Cs4Rb4Au7Br [P-43m], carriers: holes | a thermal average over PBEsol's bands (fitted to HSE06's) | conductivity effective mass of holes from the HSE06 band structure: 0.268 m0
3R-molybdenum disulfide, carriers: holes | a thermal average over PBEsol's bands (fitted to HSE06's) | conductivity effective mass of holes from the HSE06 band structure: 0.618 m0
rubidium auride (RbAu) [Pm$\bar{3}$m, cubic], carriers: holes | a thermal average over PBEsol's bands (fitted to HSE06's, with spin-orbit coupling) | conductivity effective mass of holes from the HSE06 band structure: 0.160 m0
zinc-blende beryllium telluride | a thermal average over PBEsol's bands (fitted to HSE06's, with spin-orbit coupling) | conductivity effective mass of holes from the HSE06 band structure: 0.397 m0
zinc-blende BP [F-43m] | a thermal average over PBEsol's bands (fitted to HSE06's, with spin-orbit coupling) | conductivity effective mass of holes from the HSE06 band structure: 0.440 m0
BeGeN2 [I-42d], carriers: holes | a thermal average over PBEsol's bands (fitted to HSE06's, with spin-orbit coupling) | conductivity effective mass of holes from the HSE06 band structure: 0.851 m0
TmAgTe2 [P-3m1] | a thermal average over PBEsol's bands (fitted to HSE06's) | conductivity effective mass of holes from the HSE06 band structure: 0.315 m0
CuBTe$_{2}$ [I$\bar{4}$2d, tetragonal], carriers: holes | a thermal average over PBEsol's bands (fitted to HSE06's, with spin-orbit coupling) | conductivity effective mass of holes from the HSE06 band structure: 0.313 m0